Calculated properties

wurtzite gallium(III) nitride (P6<sub>3</sub>mc, no. 186), O–Li complex (O<sub>N</sub>–Li<sub>Ga</sub>), charge +1, spin 1, about C1 symmetry, nucleus: Ga with 4 N at 1.93 to 1.95 Å, 1.95 Å from the atom with the most spin, the highest in isotropic coupling's size of 3 such / HSE06 / C<sub>Q</sub>(⁶⁹Ga) 13.8 MHz / EFG asymmetry parameter η 0.09 / spin-up minus spin-down electron count in the atom's Voronoi cell -0.004 electrons / s-orbital spin population in the atom's PAW sphere -0.006 electrons / p-projected spin magnetization within the atom's PAW sphere -0.008 electrons / integrated d spin density inside the atomic PAW sphere 0.010 electrons